Computed values

1. individual nickel atom adsorbed on the (110) surface of tungsten under an equibiaxial compressive strain of 1.5%: r2SCAN+rVV10 nearest-neighbor W distance at the lowest-energy site 2.39 Å, height h at the preferred adsorption site, above the top atom of the clean surface 1.79 Å, q_Bader at the most stable adsorption site -0.36 e, abs(ms) of the adatom from Hirshfeld partitioning, lowest-energy adsorption site 0.00 μB